Simulation summary

Task: estimate the DFT (r2SCAN) result for La4Ag3Ga2 (space group P-3m1).
Answer: real part of the dielectric function at 633 nm -9.2 and ε″(633 nm) 23

Task: estimate the hybrid DFT (HSE06) result for PbPa2MoO8 (space group Cmmm).
Answer: calculated VBM–CBM gap 2.03 eV

Task: estimate the DFT (r2SCAN) result for CaZn(AsO4)F (space group C2/c, #15).
Answer: conduction-band effective mass 0.43 mₑ

Q: What does DFT (r2SCAN) give for La3MgN3 (space group P4/mmm)?
A: The average Bader volume per La atom is 21.4 Å^3, the average Bader volume per Mg atom is 17.8 Å^3 and the average Bader volume per N atom is 17.7 Å^3.

Task: estimate the DFT (r2SCAN) result for potassium silver trifluoride (KAgF3) (space group Pnma, #62).
Answer: hole effective mass along [100] 0.89 mₑ and effective hole mass along the crystallographic c axis 1.1 mₑ

Task: estimate the DFT (r2SCAN) result for Ba2Mg5Ag5 (space group Pmmm).
Answer: elastic stiffness constant C44 18.0 GPa, elastic stiffness constant C55 26.0 GPa and elastic stiffness constant C66 22.4 GPa

Task: estimate the r2SCAN+U result for Li2NpCl6 (space group P42/mnm, #136).
Answer: Bader partial charge averaged over Li sites 0.92 e, Bader partial charge averaged over Np sites 2.38 e and Bader partial charge averaged over Cl sites -0.70 e

Q: What does DFT (r2SCAN) give for NaTa3O8 (space group Ibam)?
A: The elastic stiffness constant C11 is 369 GPa, the elastic stiffness constant C12 is 141 GPa, the elastic stiffness constant C13 is 91.1 GPa, the elastic stiffness constant C22 is 368 GPa, the elastic stiffness constant C23 is 214 GPa and the elastic stiffness constant C33 is 334 GPa.